Simulation summary

According to vdW-DF2, monosilane (No. 217) has a C11 of 5.49 GPa, a C12 of 5.24 GPa and a C44 of 6.03 GPa.
At the MACE-MPA-0+D3(BJ) (machine-learned potential) level, SnNBr (No. 166) (remark: doubtful: the cell is unstable against strain in DFT) shows a C11 of 92.32 GPa, a C12 of 82.92 GPa, a C13 of 6.42 GPa, a C33 of 32.83 GPa and a C44 of 11.83 GPa.
At the PET-OMat-S (machine-learned potential) level, SnMg2S3 (P3m1) shows a C11 of 38.69 GPa, a C12 of 57.62 GPa, a C13 of 29.87 GPa, a C33 of 73.24 GPa and a C44 of -74.16 GPa.
According to MACE-MPA-0 (machine-learned potential), ZnCa2S3 (No. 164) has a C11 of 84.25 GPa, a C12 of 63.99 GPa, a C13 of 39.22 GPa, a C33 of 109.4 GPa and a C44 of 24.16 GPa.
At the MACE-MPA-0 (machine-learned potential) level, HfLu2N2S2 (No. 139) shows a C11 of 281.3 GPa, a C12 of 85.56 GPa, a C13 of 52.95 GPa, a C33 of 278.8 GPa and a C44 of -127.0 GPa.
According to MACE-MPA-0 (machine-learned potential), TaCs2Br6 (No. 164) has a C11 of 18.32 GPa, a C12 of 7.04 GPa, a C13 of 4.74 GPa, a C33 of 19.39 GPa and a C44 of -0.11 GPa.
According to SevenNet-0 (machine-learned potential), NiCoTi2Si2 (No. 160) (remark: doubtful: it relaxed to a cell whose proportions differ from the given one's by over 8%) has a C11 of 196.0 GPa, a C12 of 95.78 GPa, a C13 of 140.6 GPa, a C33 of 198.0 GPa and a C44 of -72.31 GPa.
According to rev-vdW-DF2, TiGe (No. 123) (remark: doubtful: the cell is unstable against strain in DFT) has a C11 of 187.0 GPa, a C12 of 63.11 GPa, a C13 of 85.13 GPa, a C33 of 200.5 GPa and a C44 of 23.23 GPa.
At the MACE-MPA-0 (machine-learned potential) level, SRO (No. 186) shows a C11 of 101.9 GPa, a C12 of 45.06 GPa, a C13 of 14.47 GPa, a C33 of 189.7 GPa and a C44 of -9.08 GPa.
According to MACE-MPA-0 (machine-learned potential), MnNi2 (No. 164) (remark: not the ground state) has a C11 of 282.1 GPa, a C12 of 137.7 GPa, a C13 of 65.69 GPa, a C33 of 262.6 GPa and a C44 of 41.14 GPa.
At the MACE-MPA-0 (machine-learned potential) level, ScNiO3 (R3c) shows a C11 of 114.2 GPa, a C12 of 289.0 GPa, a C13 of 90.76 GPa, a C33 of 148.6 GPa and a C44 of -25.33 GPa.
At the MACE-MPA-0 (machine-learned potential) level, SnGaZnCu4Mn (No. 123) shows a C11 of 155.6 GPa, a C12 of 46.30 GPa, a C13 of 93.23 GPa, a C33 of 119.0 GPa and a C44 of 45.71 GPa.